At the r2SCAN+D3(BJ)-ATM level, neutral H at an interstitial site (H_i) in trigonal HgCdRbCsSb2 in P3m1 (periodic cell with 24 atoms) shows a calculated energy gap between occupied and unoccupied states of 0.000 eV.

At the vdW-DF2 level, a (11-20) slab of trigonal In4P2AsSb in P3m1 (8.6 Å thick layer) shows an electron affinity (EA) of 4.41 eV.